DFT results

HSE06 on r2SCAN geometries run on InGaZnO4 (amorphous, quench rate = 270 K/ps), O atom (bonded to 3 In and 1 Ga; 2.77 Å from the defect) at an O vacancy holding one H (charge -1; as H on metal; the missing O was bonded to 2 In and 1 Ga; nearest metals Zn at 1.5 Å, In at 1.9 Å, Zn at 2.1 Å, Zn at 2.6 Å and Ga at 3.0 Å) (remark: such values missed their lab check; a learned potential made the glass; metals trap two of the electrons, and in HSE06 such forms are almost never as stable as charge +1; includes a lasting rearrangement of the glass) finished: quadrupole coupling C_Q of ¹⁷O = -1.68 MHz